{"compound": "tetragonal Cu₂FeSe₄Sn", "space_group": "I4̄2m", "system": "(110) face, top layer FeSnSe₂, then Se, from the bulk band edges", "method": "DFT (r2SCAN)", "electron affinity (EA) [eV]": 5.08}